Computed values

ωB97X-D3(BJ) predicts that gaseous Pt(CO)2(SMe2)⁻ (doublet, anion of: dicarbonyl(dimethyl sulfide)platinum) has a minimum center–ligand bond length r(Pt–C) of 1.880 angstrom, a longest center-to-ligand Pt–C distance of 1.887 angstrom, a Pt–S distance of 2.406 angstrom, a C–Pt–C angle of 141 degrees, a smallest C–Pt–S bond angle of 106 degrees and a largest C–Pt–S bond angle of 113 degrees.